crystal & case & functional & remark & Co 2p3/2 core-level binding energy (CLBE, Fermi-level reference, aligned to one measured peak) [eV] \\
\hline
bare Co(0001) & surface Co atom (bonded to 9 Co, and to Si of the adsorbate; level with the adsorbate-free surface's top heavy atom; one of 3 alike) beside the adsorbed product of the step SiHMe3 → SiMe3* + H*, coverage 1.19 per nm² & r²SCAN ΔSCF on r²SCAN+rVV10 geometries & its lab check passed, but had no case like this; its calibration, in a metal, may not carry over; the product may have lower forms; about the mean of a spin-split line & 778.35 \\